m-ZrO₂, La_Zr-Y_Zr associate, charge -1, spin 1/2, about C1 symmetry, nucleus: O with 3 Zr at 2.14 to 2.25 Å and 1 La at 2.42 Å, 4.44 Å from the atom with the most spin
functional: r2SCAN on HSE06 geometries
remark: this charge is never the stable one
nuclear quadrupole coupling constant of ¹⁷O: 0.79 MHz
spin-up minus spin-down electron count in the atom's Voronoi cell: 0.018 electrons

corundum (Al₂O₃), Ca_Al-Zr_Al associate, charge +2, spin 1, about C1 symmetry, nucleus: O with 3 Al at 1.86 to 1.93 Å, 1 Ca at 2.14 Å and 1 O at 2.14 Å, 2.14 Å from the atom with the most spin
functional: r2SCAN on HSE06 geometries
nuclear quadrupole coupling constant of ¹⁷O: -5.62 MHz
spin-up minus spin-down electron count in the atom's Voronoi cell: 0.388 electrons

m-HfO₂, Nb_Hf-Zr_Hf associate, charge 0, spin 1/2, about C1 symmetry, nucleus: O with 1 Nb at 2.04 Å, 1 Zr at 2.04 Å and 1 Hf at 2.14 Å, 2.04 Å from the atom with the most spin
functional: DD-PBE0 on HSE06 geometries
remark: the sign means little, as η is near 1
nuclear quadrupole coupling constant of ¹⁷O: -1.35 MHz

rutile (TiO₂), point defect Pt_Ti, charge +1, spin 1/2, about C1 symmetry, nucleus: O with 1 Pt at 1.90 Å and 2 Ti at 2.12 to 2.15 Å, with the most spin
functional: r2SCAN on HSE06 geometries
nuclear quadrupole coupling constant of ¹⁷O: 6.10 MHz
spin-up minus spin-down electron count in the atom's Voronoi cell: 0.405 electrons

HfZrO₄ in Pc, Al_Hf-Al_Zr associate, polar orthorhombic phase, Hf and Zr in alternate (001) planes, charge -1, spin 1/2, about C1 symmetry, nucleus: O with 1 Al at 1.99 Å, 1 Zr at 2.40 Å and 1 Hf at 2.42 Å, with the most spin
functional: r2SCAN on HSE06 geometries
remark: this charge is never the stable one
nuclear quadrupole coupling constant of ¹⁷O: -12.1 MHz
spin-up minus spin-down electron count in the atom's Voronoi cell: 0.759 electrons